Calculated properties

Within HSE06 ΔSCF on r2SCAN+rVV10 geometries, a Mg atom (in C5H5MgO3; bonded to C, and to 3 O of the surface) of the adsorbed product of the step O-Mg(C5H5)* + O3 → O-Mg(C5H5O3)* (earlier: MgCp2 binds at O-H and loses Cp as CpH) on hydroxylated MgO(111) (13.1 bridging OH/nm²) (surface concentration Γ = 1.09 nm⁻²) (remark: not checked against measurements; the product may have lower forms) is found to have a chemical shift of the Mg 2p3/2 binding energy relative to Mg bonded to 10 C in gaseous MgCp2 of -4.45 eV.